At the r2SCAN level, Bi3SnTa3WO16 in C2 shows a bulk modulus of 101 GPa.

According to RPBE, the (11-20) surface of Mg8TiHg7 in R3m has a hydrogen adsorption energy calculated with the RPBE functional of -0.41 eV.

At the r2SCAN level, the (100) surface of Ti8W17Al7 in Fm-3m shows a surface formation energy of 2.60 J m-2.

At the r²SCAN+rVV10 level, PbCd₂Te₄ (103) in I4̄2m shows an IP of 5.08 eV.

According to r2SCAN, a neutral gallium-site vacancy in GaZr₄N₄ in R3m (Ga-rich) has an energy of formation of 2.34 eV.

According to r2SCAN, Na₂PtCuAl₄Ge₂ in P4mm has a bulk modulus of 75 GPa.

At the r2SCAN level, TbNiRhAs₂ (100) in P4/nmm (no spin) shows a surface formation energy of 1.07 J m-2.

According to r2SCAN, MgGa₂GeP₄ in I4̄ has a mean atomic volume of 21.1 Å³/atom.